When W3MoSe8 (P-6m2) (+1.5% uniaxial strain along [1-100], other dimensions held) is calculated with GFN1-xTB (tight binding), the theoretical minimum direct band gap is 1.222 eV.
We ran DFT-PBE on Pb6SSe5 (C2/m) and found that its shortest S nearest-neighbour distance is 3.036 Å and its distance from S to its farthest first-shell neighbor is 3.040 Å.